Simulation summary

Within LC-ωPBE-D3(BJ)/SMD//B3LYP-D4, NH3-facilitated water attack on cluster-modeled ZrO2 (Zr(OH)3-OZr(OH)3) with Zr-O bond rupture in an aqueous medium (1 M etchant, +3 explicit H2O, hydrolytic cleavage) (remark: this method missed its lab check; in ωB97M-V/SMD it lies below a neighboring minimum, so is no barrier from that side; includes the metal's uptake of water; the metal may hold too few waters; forms with a further bridge, which can be much lower, were left out) is found to have a Gibbs energy of activation Δ‡G from separated reactants (zirconium–oxygen bond cleavage, T = 25 °C) of -50.2 kJ mol⁻¹.